HSE06 hybrid DFT predicts that InScO3 in R-3c has a theoretical minimum direct band gap of 3.528 eV.
HSEsol+SOC predicts that In2AsP in P-4m2 (-1.2% biaxial strain in the (001) plane) has a theoretical minimum direct band gap of 0.735 eV.
PET-OMat-S (machine-learned potential) gives Ga6N3P2As in P3m1 (+2.4% (0001) biaxial strain, out-of-plane dimension fixed) a total energy per atom referenced to zero strain of 11.85 meV/atom and an average in-plane stress (σxx + σyy)/2 (tensile > 0) of 4.521 GPa.
DFT (PBEsol) predicts that ScInAlN3 in P3m1 has a second-order elastic constant C13 of 99.81 GPa, a second-order elastic constant C33 of 439.1 GPa, a second-order elastic constant C44 of 112.4 GPa, a νH of 0.251, a longitudinal sound speed in the polycrystalline material of 8.043 km/s and a transverse sound velocity vt of the polycrystalline aggregate of 4.637 km/s.